| Formula | System | Functional | Remark | Result |
|---|---|---|---|---|
| gaseous HfCpH2 | name: (cyclopentadienyl)dihydridohafnium | ωB97X-D3(BJ) | - | shortest Hf-C distance (center to ligand) 2.411 Å; longest Hf-C distance (center to ligand) 2.536 Å; shortest Hf-H distance (center to ligand) 1.885 Å; longest Hf-H distance (center to ligand) 1.907 Å; smallest Cp-Hf-H angle 110 degrees; largest Cp-Hf-H angle 132 degrees |
| gaseous Hf(MeCp)2⁺ | doublet, cation of: bis(methylcyclopentadienyl)hafnium | ωB97X-D3(BJ) | - | shortest Hf-C distance (center to ligand) 2.390 Å; longest Hf-C distance (center to ligand) 2.459 Å; MeCp-Hf-MeCp angle 141 degrees |
| gaseous HfCp2(OMe)⁻ | singlet, anion of: bis(cyclopentadienyl)(methoxo)hafnium | ωB97X-D3(BJ) | more diffuse functions might bind the anion more; the ion is at best metastable | shortest Hf-C distance (center to ligand) 2.363 Å; longest Hf-C distance (center to ligand) 2.593 Å; Hf-O distance 2.010 Å; Cp-Hf-Cp angle 132 degrees; smallest Cp-Hf-O angle 109 degrees; largest Cp-Hf-O angle 119 degrees |
| gaseous Hf(MeCp)(NMe2)2⁺ | singlet, cation of: bis(dimethylamido)(methylcyclopentadienyl)hafnium | ωB97X-D3(BJ) | - | shortest Hf-C distance (center to ligand) 2.438 Å; longest Hf-C distance (center to ligand) 2.492 Å; shortest Hf-N distance (center to ligand) 1.980 Å; longest Hf-N distance (center to ligand) 2.015 Å; smallest MeCp-Hf-N angle 112 degrees; largest MeCp-Hf-N angle 123 degrees |
| gaseous Hf(MeCp)(OMe)3 | - | PBE0-D3(BJ) | - | shortest Hf-C distance (centre to ligand) 2.510 Å; longest Hf-C distance (centre to ligand) 2.534 Å; Hf-O distance (centre to ligand) 1.926 Å; intrinsic atomic orbital charge on the central Hf 1.49 e; Bader charge on the central Hf 2.56 e |
| gaseous HfCp2(OH) | name: bis(cyclopentadienyl)(hydroxo)hafnium | ωB97X-D3(BJ) | - | shortest Hf-C distance (center to ligand) 2.465 Å; longest Hf-C distance (center to ligand) 2.515 Å; Hf-O distance 1.983 Å; Cp-Hf-Cp angle 135 degrees; smallest Cp-Hf-O angle 111 degrees; largest Cp-Hf-O angle 113 degrees |